Computed values

compound, symmetry, functional, result
MgCoGaO4, P4122, r2SCAN+U, mean atoms-in-molecules (AIM) charge on Mg 1.75 e; mean atoms-in-molecules (AIM) charge on Co 1.52 e; mean atoms-in-molecules (AIM) charge on Ga 1.93 e; mean atoms-in-molecules (AIM) charge on O -1.30 e
orthorhombic CoRh5, Pmmm, r²SCAN, mean atoms-in-molecules (AIM) charge on Co 0.41 e; mean atoms-in-molecules (AIM) charge on Rh -0.08 e